First-principles data

InAlSeS (Cm)
functional: HSE06
remark: doubtful: it includes the strain energy of another functional's geometry
ΔH<sub>mix</sub> relative to InAlS<sub>2</sub> (C2/m) and InAlSe<sub>2</sub> (C2/m): 4.046 meV per atom